| crystal | system | theory | remark | result |
|---|---|---|---|---|
| amorphous SiO2 with 4.1 OH/nm² | band of the symmetric Si-Cl stretch of Cl bonded to Si (mixed with the skeletal bend at Si bonded to two Cl, O and Si; Si-Si stretch of Si bonded to three Cl and Si; the lower in wavenumber of 2 such; one mode per cell) at the reacting site after the step O-H* + Si2Cl6 → O-Si(SiCl3)Cl2* + HCl (SiCl3 = trichlorosilyl), lateral cell size 1.5 nm² | rev-vdW-DF2 | such values missed their lab check in r2SCAN+rVV10; one small patch, and a learned potential made the glass; the product may have lower forms; less sure, as it couples to atoms that were held | harmonic wavenumber 368 cm-1 |
| CH3-saturated Si(111), one CH3 per top Si | one impact of a neutral 50 eV Ar atom, incident along the normal, on a line that passes 1.03 Å from H 2.3 Å above the top and 1.30 Å from H 2.3 Å above the top, slab at 0 K, at the moment of the greatest force on the projectile | r²SCAN molecular dynamics | the slab is thin for this impact; one trajectory, not a mean | depth of the projectile (below the host's highest atom, negative above it) 2.64 Å |